PET-OMAD-S (machine-learned potential) predicts that YScTa2O8 (#3) has a V/N of 12.0 Å^3/atom.
GGA-PBEsol gives Cs2AgBiBr6 double perovskite (at 1.5 GPa) a V/N of 33.4 Å^3/atom.